According to DFT-PBEsol, trigonal GaGeIO6 (P312, no. 149) has a harmonic mean of the directional hole effective masses of 0.519 m0, a modulus of rigidity (Hill average) of 43.90 GPa, a Young's modulus E in the Hill approximation of 116.0 GPa, an elastic stiffness constant C11 of 223.3 GPa and an elastic stiffness constant C12 of 125.9 GPa.
According to DFT-PBEsol, Ba2TiPdO6 (Fm-3m) (remark: doubtful) has a harmonic mean of the directional hole effective masses of 2.706 m0.
At the DFT-r2SCAN level, trigonal Ba2CoZnO2Se2 (P3m1, no. 156) (remark: not the ground state) shows a harmonic mean of the directional hole effective masses of 0.553 m0 and a maximum spin magnetic moment on a single atom of 2.350 μ_B.
At the rVV10 level, monoclinic Nb3VO10 (Pm, no. 6) shows a harmonic mean of the directional hole effective masses of 2.181 m0 and a highest phonon frequency at q = 0 for the cell used in the calculation of 941.0 cm^-1.
At the TASK level, trigonal Y2S2Te (P-3m1, no. 164) shows a harmonic mean of the directional hole effective masses of 0.452 m0.
At the DFT-r2SCAN level, orthorhombic ScAgHfS4 (Imma, no. 74) shows a harmonic mean of the directional hole effective masses of 0.412 m0.
At the DFT-r2SCAN level, cubic ordered SrTe0.75S0.25 (Pm-3m, no. 221) shows a harmonic mean of the directional hole effective masses of 0.405 m0, a highest phonon frequency at q = 0 for the cell used in the calculation of 145.6 cm^-1 and an excess enthalpy over a mechanical mixture of Fm-3m SrS and Fm-3m SrTe of 71.79 meV/atom.
According to r²SCAN+D3(BJ), tetragonal AgInSiTe4 (I-4, no. 82) has a harmonic mean of the directional hole effective masses of 0.372 m0.
According to DFT-r2SCAN, rhombohedral In5AlP6 (R3, no. 146) has a harmonic mean of the directional hole effective masses of 0.264 m0.
According to M11-L, rhombohedral Na2SiTeO6 (R3, no. 146) (remark: doubtful) has a harmonic mean of the directional hole effective masses of 5.955 m0.
At the PBEsol+D3(BJ) level, triclinic I4BrCl (P1, no. 1) (remark: doubtful) shows a harmonic mean of the directional hole effective masses of 1.900 m0.
At the DFT-PBEsol level, tetragonal CaSrZnN2 (I4mm, no. 107) (remark: doubtful: two programs disagree under PBEsol) shows a harmonic mean of the directional hole effective masses of 0.738 m0.
According to DFT-r2SCAN, cubic Sr2AuP (Fm-3m, no. 225) has a harmonic mean of the directional hole effective masses of 0.187 m0, a modulus of rigidity (Hill average) of 28.99 GPa, a Young's modulus E in the Hill approximation of 72.73 GPa, an elastic stiffness constant C11 of 111.8 GPa and an elastic stiffness constant C12 of 18.06 GPa.
According to DFT-r2SCAN, trigonal Mg2MnHgTe4 (P3m1, no. 156) (remark: not the ground state) has a harmonic mean of the directional hole effective masses of 0.320 m0 and a maximum spin magnetic moment on a single atom of 4.590 μ_B.
At the mTASK level, CsZn4P2As (P4/mmm) shows a harmonic mean of the directional hole effective masses of 0.409 m0.
At the WC level, cubic LiTaOsSn (F-43m, no. 216) shows a harmonic mean of the directional hole effective masses of 0.498 m0.